Computed values

Sr5Pt2Sn [No. 140]; SevenNet-l3i5 (machine-learned potential); elastic constant C44 13.65 GPa; Poisson's ratio from the Hill-averaged bulk and shear moduli 0.311; aggregate compressional wave velocity VP 2.819 km s⁻¹; aggregate shear-wave velocity VS 1.477 km s⁻¹; Debye temperature from elastic wave velocities 152.9 K
LaCoAs [I41md]; MACE-MPA-0 (machine-learned potential); elastic constant C44 35.49 GPa; Poisson's ratio from the Hill-averaged bulk and shear moduli 0.317; aggregate compressional wave velocity VP 4.311 km s⁻¹; aggregate shear-wave velocity VS 2.230 km s⁻¹; Debye temperature from elastic wave velocities 272.6 K
BeZn4Se4Te [R3m]; MACE-MPA-0+D3(BJ) (machine-learned potential); elastic constant C44 23.58 GPa; Poisson's ratio from the Hill-averaged bulk and shear moduli 0.309; aggregate compressional wave velocity VP 4.454 km s⁻¹; aggregate shear-wave velocity VS 2.340 km s⁻¹; Debye temperature from elastic wave velocities 275.3 K
CrVAl [I4mm]; MACE-MPA-0 (machine-learned potential); elastic constant C44 100.9 GPa; Poisson's ratio from the Hill-averaged bulk and shear moduli 0.260; aggregate compressional wave velocity VP 7.255 km s⁻¹; aggregate shear-wave velocity VS 4.131 km s⁻¹; Debye temperature from elastic wave velocities 574.6 K
Fe2Te3 [No. 148]; SevenNet-0 (machine-learned potential); elastic constant C44 36.53 GPa; Poisson's ratio from the Hill-averaged bulk and shear moduli 0.338; aggregate compressional wave velocity VP 3.821 km s⁻¹; aggregate shear-wave velocity VS 1.890 km s⁻¹; Debye temperature from elastic wave velocities 229.8 K
Au4Bi3Sb [No. 139]; PET-OMat-S (machine-learned potential); elastic constant C44 4.05 GPa; Poisson's ratio from the Hill-averaged bulk and shear moduli 0.405
ZrPd5Zn [P4/mmm]; r²SCAN; elastic constant C44 73.56 GPa; Poisson's ratio from the Hill-averaged bulk and shear moduli 0.329; aggregate compressional wave velocity VP 4.802 km s⁻¹; aggregate shear-wave velocity VS 2.425 km s⁻¹; Debye temperature from elastic wave velocities 320.2 K
CeLuK2F8 [P4/mmm]; SevenNet-0 (machine-learned potential); elastic constant C44 16.52 GPa; Poisson's ratio from the Hill-averaged bulk and shear moduli 0.288; aggregate compressional wave velocity VP 4.287 km s⁻¹; aggregate shear-wave velocity VS 2.338 km s⁻¹; Debye temperature from elastic wave velocities 307.9 K
Ti3IrPt2Si3 [No. 156]; MACE-MPA-0 (machine-learned potential); elastic constant C44 27.02 GPa; Poisson's ratio from the Hill-averaged bulk and shear moduli 0.387; aggregate compressional wave velocity VP 4.584 km s⁻¹; aggregate shear-wave velocity VS 1.970 km s⁻¹; Debye temperature from elastic wave velocities 256.4 K
SrSnF6 [No. 148]; PET-MAD-S 1.6 (machine-learned potential) (remark: doubtful: it relaxed to a cell whose proportions differ from the given one's by over 8%); elastic constant C44 15.19 GPa; Poisson's ratio from the Hill-averaged bulk and shear moduli 0.064; aggregate compressional wave velocity VP 2.120 km s⁻¹; aggregate shear-wave velocity VS 1.447 km s⁻¹; Debye temperature from elastic wave velocities 178.6 K
MgVCo4Ga2 [P4/mmm]; MACE-MPA-0 (machine-learned potential); elastic constant C44 118.1 GPa; Poisson's ratio from the Hill-averaged bulk and shear moduli 0.303; aggregate compressional wave velocity VP 5.884 km s⁻¹; aggregate shear-wave velocity VS 3.127 km s⁻¹; Debye temperature from elastic wave velocities 451.7 K
CoWSb2 [No. 194]; PET-OMat-S (machine-learned potential); elastic constant C44 106.0 GPa; Poisson's ratio from the Hill-averaged bulk and shear moduli 0.328; aggregate compressional wave velocity VP 4.335 km s⁻¹; aggregate shear-wave velocity VS 2.193 km s⁻¹; Debye temperature from elastic wave velocities 276.2 K
Sn3Ge2Si7 [No. 156]; PET-OMat-S (machine-learned potential); elastic constant C44 37.34 GPa; Poisson's ratio from the Hill-averaged bulk and shear moduli 0.234; calculated Vickers hardness (empirical relation) 6.149 GPa; aggregate compressional wave velocity VP 5.462 km s⁻¹; aggregate shear-wave velocity VS 3.219 km s⁻¹; Debye temperature from elastic wave velocities 365.3 K
Ti3MoAl2 [No. 164]; PET-OMAD-S (machine-learned potential); elastic constant C44 47.03 GPa; Poisson's ratio from the Hill-averaged bulk and shear moduli 0.335; aggregate compressional wave velocity VP 6.207 km s⁻¹; aggregate shear-wave velocity VS 3.089 km s⁻¹; Debye temperature from elastic wave velocities 413.1 K
L12 Ag3In; PBEsol; elastic constant C44 45.88 GPa; Poisson's ratio from the Hill-averaged bulk and shear moduli 0.380; aggregate compressional wave velocity VP 3.686 km s⁻¹; aggregate shear-wave velocity VS 1.620 km s⁻¹; Debye temperature from elastic wave velocities 208.8 K
CeZrSbO6 [No. 149]; SevenNet-l3i5 (machine-learned potential); elastic constant C44 48.46 GPa; Poisson's ratio from the Hill-averaged bulk and shear moduli 0.315; aggregate compressional wave velocity VP 5.533 km s⁻¹; aggregate shear-wave velocity VS 2.875 km s⁻¹; Debye temperature from elastic wave velocities 391.6 K